SrNi2Si2 (space group I4/mmm) by r2SCAN, for the best-conducting or the mean polarisation (remark: above a zero of ε1 at 3.60 eV that is too damped to count) => ħω_p of the lowest plasmon (most conductive polarisation or polarisation average) 15.14 eV
Mg2NiPd (space group Fm-3m), wavelength: 633, thickness: 10 by PBEsol, for the best-conducting or the mean polarisation => ħω_p of the lowest plasmon (most conductive polarisation or polarisation average) 14.05 eV
CaThB4C4 (space group P4/m), wavelength: 532, thickness: 10 by PBEsol, for the best-conducting or the mean polarisation => ħω_p of the lowest plasmon (most conductive polarisation or polarisation average) 17.55 eV
Ca2Tl8N (space group P-3m1), wavelength: 633, thickness: 10 by r2SCAN+rVV10, for the best-conducting or the mean polarisation => ħω_p of the lowest plasmon (most conductive polarisation or polarisation average) 10.31 eV
Li2Mg2In (space group R3m) by r2SCAN, for the best-conducting or the mean polarisation => ħω_p of the lowest plasmon (most conductive polarisation or polarisation average) 11.13 eV
BaMgIn3 (space group I-4m2), wavelength: 250, thickness: 10 by PBEsol, for the best-conducting or the mean polarisation (remark: above a zero of ε1 at 0.95 eV that is too damped to count) => ħω_p of the lowest plasmon (most conductive polarisation or polarisation average) 10.35 eV
CaAuAl (space group Pnma) by r2SCAN, for the best-conducting or the mean polarisation (remark: above a zero of ε1 at 1.92 eV that is too damped to count) => ħω_p of the lowest plasmon (most conductive polarisation or polarisation average) 12.63 eV
Ta2Be2Si (space group Cmcm) by r2SCAN+rVV10, for the best-conducting or the mean polarisation => ħω_p of the lowest plasmon (most conductive polarisation or polarisation average) 21.15 eV
Li6Zr2Pt4Cd3 (space group I4/mmm), wavelength: 633, thickness: 10 by PBEsol, for the best-conducting or the mean polarisation => ħω_p of the lowest plasmon (most conductive polarisation or polarisation average) 11.35 eV
YRu2SiC (space group Cmcm) by r2SCAN, for the best-conducting or the mean polarisation (remark: above a zero of ε1 at 1.41 eV that is too damped to count) => ħω_p of the lowest plasmon (most conductive polarisation or polarisation average) 18.85 eV
RbHg2 (space group Imma) by r2SCAN, for the best-conducting or the mean polarisation => ħω_p of the lowest plasmon (most conductive polarisation or polarisation average) 1.91 eV
V6Si5 (space group Ibam), wavelength: 633, thickness: 10 by r2SCAN, for the best-conducting or the mean polarisation (remark: above a zero of ε1 at 0.76 eV that is too damped to count) => ħω_p of the lowest plasmon (most conductive polarisation or polarisation average) 21.03 eV
B2 LuRh by r2SCAN, for the best-conducting or the mean polarisation => ħω_p of the lowest plasmon (most conductive polarisation or polarisation average) 11.64 eV
BaIn4P (space group Cmcm) by r2SCAN, for the best-conducting or the mean polarisation => ħω_p of the lowest plasmon (most conductive polarisation or polarisation average) 10.94 eV
YCuGe2 (space group Cmcm), wavelength: 633, thickness: 10 by r2SCAN, for the best-conducting or the mean polarisation => ħω_p of the lowest plasmon (most conductive polarisation or polarisation average) 15.60 eV
NaTa2Nb2O6 (space group P4/mmm) by r2SCAN+rVV10, for the best-conducting or the mean polarisation => ħω_p of the lowest plasmon (most conductive polarisation or polarisation average) 12.71 eV
Y2InGe2 (space group P4/mbm) by r2SCAN, for the best-conducting or the mean polarisation => ħω_p of the lowest plasmon (most conductive polarisation or polarisation average) 14.35 eV
MoI2F6 (space group Fmm2) by r2SCAN, for the best-conducting or the mean polarisation (remark: above a zero of ε1 at 3.10 eV that is too damped to count) => ħω_p of the lowest plasmon (most conductive polarisation or polarisation average) 4.39 eV
Tl-2201 (Tl2Ba2CuO6) (space group I4/mmm), wavelength: 633, thickness: 200 by PBEsol, for the best-conducting or the mean polarisation => ħω_p of the lowest plasmon (most conductive polarisation or polarisation average) 1.18 eV, ħω at interband Im ε = 1 (best-conducting or mean polarization) 0.90 eV
Ca2GaSiC6 (space group P-6m2) by r2SCAN, for the best-conducting or the mean polarisation => ħω_p of the lowest plasmon (most conductive polarisation or polarisation average) 8.63 eV
BaZnSi (space group P63/mmc) by r2SCAN+rVV10, for the best-conducting or the mean polarisation => ħω_p of the lowest plasmon (most conductive polarisation or polarisation average) 10.81 eV
LuSe2S (space group Cmcm) by r2SCAN, for the best-conducting or the mean polarisation => ħω_p of the lowest plasmon (most conductive polarisation or polarisation average) 3.64 eV
Li8OF3 (space group R-3m), wavelength: 633, thickness: 10 by PBE, for the best-conducting or the mean polarisation => ħω_p of the lowest plasmon (most conductive polarisation or polarisation average) 3.36 eV
Sc2Sn7 (space group Immm) by r2SCAN, for the best-conducting or the mean polarisation => ħω_p of the lowest plasmon (most conductive polarisation or polarisation average) 14.93 eV
Y2MgPd2 (space group P4/mbm), wavelength: 633, thickness: 10 by PBEsol, for the best-conducting or the mean polarisation => ħω_p of the lowest plasmon (most conductive polarisation or polarisation average) 10.72 eV
Lu2TaAlC2 (space group P63/mmc) by r2SCAN, for the best-conducting or the mean polarisation (remark: above a zero of ε1 at 2.72 eV that is too damped to count) => ħω_p of the lowest plasmon (most conductive polarisation or polarisation average) 17.45 eV
Cs4PtAu3 (space group C2/m), wavelength: 1064, thickness: 10 by PBEsol, for the best-conducting or the mean polarisation => ħω_p of the lowest plasmon (most conductive polarisation or polarisation average) 5.65 eV
ScHfTi2N4 (space group P63/mmc) by r2SCAN, for the best-conducting or the mean polarisation (remark: above a zero of ε1 at 2.45 eV that is too damped to count) => ħω_p of the lowest plasmon (most conductive polarisation or polarisation average) 14.11 eV
TiPd7 (space group Fm-3m) by r2SCAN, for the best-conducting or the mean polarisation => ħω_p of the lowest plasmon (most conductive polarisation or polarisation average) 8.24 eV
BaPtBi (space group P63/mmc) by r2SCAN+rVV10, for the best-conducting or the mean polarisation (remark: above a zero of ε1 at 0.93 eV that is too damped to count) => ħω_p of the lowest plasmon (most conductive polarisation or polarisation average) 2.73 eV
rutile TaO2 (space group P42/mnm) by r2SCAN, for the best-conducting or the mean polarisation => ħω_p of the lowest plasmon (most conductive polarisation or polarisation average) 3.44 eV
MgPdAl (space group Pnma) by r2SCAN, for the best-conducting or the mean polarisation => ħω_p of the lowest plasmon (most conductive polarisation or polarisation average) 15.90 eV